Simulation summary

We ran r²SCAN on In3Ru2Mn (#123) and found that its ΔH_f is -0.01 eV/atom. When MnFe4Pd4Ni (P4mm) is calculated with PET-OMat-S (machine-learned potential), the ΔH_f is -0.06 eV/atom. When rhombohedral B13C2 is calculated with HSE06, the ΔH_f is -0.07 eV/atom. We ran LDA on Al4Ir5Hf (#123) (remark: doubtful: it includes the strain energy of another functional's geometry) and found that its ΔH_f is -0.93 eV/atom. When CoW4P (#124) is calculated with GGA-PBEsol, the ΔH_f is -0.18 eV/atom. When Y2SSe2 (#12) is calculated with PET-MAD-S 1.6 (machine-learned potential), the ΔH_f is -2.28 eV/atom. We ran HSE06 on Na5RbAs2 (#71) and found that its ΔH_f is -0.43 eV/atom. We ran r²SCAN on V5C3P2 (R-3m) and found that its ΔH_f is -0.75 eV/atom.